Simulation summary

At the rev-vdW-DF2 level, ordered W0.5Mo0.5Se0.75Te1.25 (P3m1) shows a heat of formation of -0.3 eV/atom.
At the HSE06 level, TiCrAl6 (P4/mmm) (remark: doubtful: it includes the strain energy of another functional's geometry) shows a heat of formation of -0.3 eV/atom.
At the PBEsol level, LiSiNO (Pmmn) shows a heat of formation of -1.8 eV/atom.
According to r²SCAN, VRuPd2 (P4/mmm) has a heat of formation of -0.1 eV/atom.
According to r²SCAN, NbTi2SnS8 (P3m1) (remark: doubtful: it includes the strain energy of another functional's geometry) has a heat of formation of -1.2 eV/atom.
At the MS0 level, CaYZn2Ga4 (Amm2) (remark: doubtful: it includes the strain energy of another functional's geometry) shows a heat of formation of -0.5 eV/atom.
At the PET-OMat-S (machine-learned potential) level, Ta2PtSi2 (Immm) shows a heat of formation of -0.6 eV/atom.
At the r²SCAN level, LaLuP2 (Imma) shows a heat of formation of -1.7 eV/atom.
According to PBEsol, Sc3VRu4 (R-3m) has a heat of formation of -0.5 eV/atom.
According to r2SCAN+SOC, MgLuAg2 (P4/mmm) (remark: doubtful: it includes the strain energy of another functional's geometry) has a heat of formation of -0.2 eV/atom.
According to HSE06, Co9CuSn2 (P-3m1) (remark: doubtful) has a heat of formation of -0.1 eV/atom.
According to r²SCAN, Mg2SnHg2S5 (R3m) has a heat of formation of -0.7 eV/atom.
According to r²SCAN, Ti3MoC4 (I4/mmm) has a heat of formation of -0.8 eV/atom.
At the r²SCAN level, Ta4RuCo7 (P2/m) (remark: doubtful: it includes the strain energy of another functional's geometry) shows a heat of formation of -0.1 eV/atom.
At the PBEsol level, Ba2Si3O8 (C2/m) shows a heat of formation of -2.8 eV/atom. Experiment gives Ba2Si3O8 (P21/c) a formation enthalpy of -1000.2 kcal/mol (298 K).
According to rev-vdW-DF2, SnPtS3Te (P3m1) has a heat of formation of -0.3 eV/atom.
According to rev-vdW-DF2, Ca3Ag2Sn2As4 (P-3m1) has a heat of formation of -0.6 eV/atom.
According to revTPSS, Sn2Ge2SSe3 (Cmmm) (remark: doubtful: it includes the strain energy of another functional's geometry) has a heat of formation of -0.3 eV/atom.
According to SevenNet-l3i5 (machine-learned potential), Cs2PbF6 (Fm-3m) has a heat of formation of -2.5 eV/atom.
At the r2SCAN+rVV10 level, YAgMo2O8 (P-3m1) shows a heat of formation of -2.3 eV/atom.
According to PET-OMat-S (machine-learned potential), Fe3PtNi4 (Pmmm) has a heat of formation of -0.1 eV/atom.
At the PBEsol level, LuCoF5 (C2/c) shows a heat of formation of -3.0 eV/atom.
At the RPA@r2SCAN level, MgGeS2 (P4/mmm) shows a heat of formation of -1.0 eV/atom.
According to PBEsol, ordered Hf0.5Zr0.5WC2 (P2/m) has a heat of formation of -0.5 eV/atom.
At the vdW-DF-C09 level, Ir2RhCo4Ni (P4/mmm) (remark: doubtful: it includes the strain energy of another functional's geometry) shows a heat of formation of 0.0 eV/atom.
At the r²SCAN level, RhAuCu4 (Pmmm) shows a heat of formation of 0.0 eV/atom.
According to MACE-MPA-0 (machine-learned potential), Mn2Al2Si (P-3m1) has a heat of formation of -0.2 eV/atom.
At the PBEsol level, Ge2Te5 (C2/m) shows a heat of formation of 0.0 eV/atom.
According to PBEsol, Cu2PbGeS2Se2 (C2) (remark: doubtful: it relaxed to a cell whose proportions differ from the given one's by over 8%) has a heat of formation of -0.3 eV/atom.
At the r²SCAN level, Ba2ZrNbO6 (P4/mmm) shows a heat of formation of -3.4 eV/atom.
According to PET-OMat-S (machine-learned potential), Nb5Cd2 (I4/mmm) has a heat of formation of 0.1 eV/atom.
At the BEEF-vdW level, TaZnIn2 (P4/mmm) shows a heat of formation of 0.3 eV/atom.